DFT results

1. B2Pa in P6/mmm, (10-10)-oriented surface: PBE vacuum work function 2.72 eV
2. Mg2N2Th in P-3m1, (10-10)-oriented surface: r2SCAN vacuum work function 3.67 eV
3. LaMg2Si2 in P4/mmm, (111)-oriented surface: r2SCAN vacuum work function 3.80 eV
4. Au2BaLa in Fm-3m, (211)-oriented surface: PBE vacuum work function 2.69 eV
5. Ga3Ni2 in P-3m1, (0001)-oriented surface, non-spin-polarized: r2SCAN vacuum work function 4.63 eV
6. Zr2Al5Sn in P4/mmm, (101) surface: r2SCAN vacuum work function 4.31 eV
7. Al4CaNi2Si3 in P-3m1, (01-12)-oriented surface, non-spin-polarized: r2SCAN vacuum work function 3.80 eV
8. PbPdSr in Pnma, (100)-oriented surface: r2SCAN vacuum work function 2.50 eV
9. ZrHg in P4/mmm, (101) surface: PBE vacuum work function 4.19 eV
10. Ga2Ir3Sn2 in I4/mmm, (001)-oriented surface: r2SCAN vacuum work function 4.84 eV
11. GaPPd5 in P4/mmm, (112)-oriented surface: r2SCAN vacuum work function 4.81 eV
12. hcp hafnium, (11-20)-oriented surface: r2SCAN vacuum work function 3.11 eV; vs experiment: Hf (P63/mmc): work function 3.9 eV (commercially pure, 0.2-3% Zr)
13. Ta2NbBi in P4/nmm, (001) surface: r²SCAN+rVV10 vacuum work function 4.11 eV
14. KPt in P63/mmc, (10-10)-oriented surface: PBE vacuum work function 2.01 eV
15. Er3Pt4 in R-3, (11-20)-oriented surface: r2SCAN vacuum work function 4.06 eV
16. Hf3P2 in Pnma, (011)-oriented surface: r2SCAN vacuum work function 3.64 eV
17. Cu4K3Se4 in P2/m, (101)-oriented surface: PBE vacuum work function 3.81 eV
18. La2Tl in I4/mmm, (101)-oriented surface: PBE vacuum work function 2.57 eV
19. Ru4Sc5Sr in P4/nmm, (001)-oriented surface: r2SCAN vacuum work function 2.48 eV
20. full-Heusler GaNi2Zr, (110)-oriented surface, non-spin-polarized: r2SCAN vacuum work function 3.86 eV
21. gamma′-trinickel aluminide in Pm-3m, (111)-oriented surface: PBE vacuum work function 4.80 eV
22. AlAu2Zr in Fm-3m, (211)-oriented surface: r2SCAN vacuum work function 4.07 eV
23. ThZn2 in P6/mmm, (10-11) surface: PBE vacuum work function 3.45 eV
24. CuNi5Si2 in P4/mmm, (112)-oriented surface, non-spin-polarized: PBE vacuum work function 5.00 eV